- Mo4Al2Nb3 in P-3m1, trigonal, -4.5% uniaxial strain along [1-100]: TASK computed E_g 0.00 eV
- Ca6AlSnO2 in Fm-3m, -1.5% biaxial strain in the (001) plane: DFT (r2SCAN) computed E_g 0.00 eV